DFT results

ωB97M-V/SMD//B3LYP-D4 gives the aqueous oxidation of the Si-H bond of Si(OSiH3)2(SiH3)-H (a cluster model of silicon's native oxide) by peracetic acid with HF (3 further explicit waters, etchant at 1 mol/L, its parts already together, multistep oxidation) (remark: this method missed its lab check) an electronic energy of the pre-reaction complex with respect to the separated reactants of -30.2 kJ/mol, a relative electronic energy of TS1 (Si–O formation and H transfer, separated reactants set to zero) of 6.4 kJ/mol, a relative electronic energy of the adduct intermediate (separated reactants set to zero) of -0.1 kJ/mol, an electronic energy of the second transition state relative to the separated reactants (H-O forms, Si-H breaks, O-O breaks and 2 H transfers) of 39.5 kJ/mol and an E_elec(PC) rel. to isolated reactants of -507.1 kJ/mol.

harmonic transition-state theory on rev-vdW-DF2 predicts that the reaction HfCp(NH)Cl3* → HfCpCl3* + NH* on Hf/N-terminated HfN(100) (remark: this method missed its lab check on barriers) has a log10 k_fwd (s⁻¹) at 200 °C of -9.3, a log10 k_fwd (s⁻¹) at 300 °C of -5.5, a log10 k_fwd (s⁻¹) at 400 °C of -2.9 and a log10 of the reverse reaction rate per site in s⁻¹ at unit coverages and 300 °C of 6.7.

r2SCAN ΔSCF on r2SCAN+rVV10 geometries gives a surface Zn atom (bonded to 3 O and 2 F; 1.4 Å below the adsorbate-free surface's top heavy atom) beside intact adsorbed iPrOH on fluorinated ZnO(10-10) surface of wurtzite, 11.9 F per nm² (coverage 0.75 per nm²) (remark: its lab check passed, but had no case like this; the surface is metastable, as it has a lower form; its calibration, in a metal, may not carry over; a bond of the surface opens) a Zn 2p3/2 binding energy (referenced to the vacuum level of the adsorbate-free surface, calibrated to one measured line) of 1028.07 eV.

r2SCAN meta-GGA gives the Ni_Ge defect in rutile germanium(IV) oxide [P42/mnm, tetragonal] (net spin 0 μB at charge 0 and 1 μB at charge -1) (remark: such barriers missed their lab check, and real ones can be far lower) a Marcus-theory energy barrier to electron capture, initial charge 0 of 0.17 eV, a ΔEb for hole capture, q = -1 (classical, from potential energy curves along the configuration coordinate) of 0.00 eV and a Marcus hole-capture barrier, q = -1 of 0.00 eV.